Simulation summary

Q: What does r²SCAN give for orthorhombic barium nickel germanide (Ba2NiGe2) in Pbcm?
A: The highest magnetic moment on any atom is 0.28 μ_B, the μ0M is 0.00 T, the Fermi-level spin polarization magnitude is 0.00 % and the min(E_non-FM) − EFM is -7 meV per magnetic atom.

Task: estimate the r²SCAN result for CdCN2 in R-3m.
Answer: ρ_calc 4.80 g/cm³, E_hull (compound itself excluded from the hull) -12 meV atom⁻¹ and E_coh per atom 4.58 eV per atom

Task: estimate the r²SCAN result for a (10-17)-oriented surface of rhombohedral ZnAl4 intermetallic in R-3m.
Answer: E_surf 0.91 J m⁻²

Task: estimate the r²SCAN result for a (100)-oriented surface of cubic dititanium nitride in Fd-3m.
Answer: E_surf 1.74 J m⁻²

Task: estimate the r²SCAN+rVV10 result for rhombohedral Pb2BF7 in R-3m.
Answer: ρ_calc 5.12 g/cm³, E_hull (compound itself excluded from the hull) 117 meV atom⁻¹ and E_coh per atom 4.58 eV per atom

Task: estimate the r²SCAN+U result for a (10-1)-oriented surface of monoclinic CrMn2SbO6 in P2_1.
Answer: E_surf 1.08 J m⁻²

Q: What does HSE give for SnB4O7 in Pmn21?
A: The computed VBM–CBM gap is 4.77 eV.

Task: estimate the r²SCAN result for orthorhombic indium tin sulfide (In2SnS4) in Pnma.
Answer: average volume per atom 22.4 Å3/atom